DFT results

Calculations on MgPdAg14 (space group Amm2) with DFT (r2SCAN) yield a plasma frequency of 6.55 eV, an rms electron group velocity at E_F of 10.5 ×10⁵ m/s, a product of resistivity and mean free path of 13.2 ×10⁻¹⁶ Ω m², a smallest intraband plasma frequency of 5.85 eV, a Drude plasma energy (maximum over directions) of 6.90 eV and a product of bulk resistivity and mean free path (ρ_0λ) along the optimal axis of 12.4 ×10⁻¹⁶ Ω m².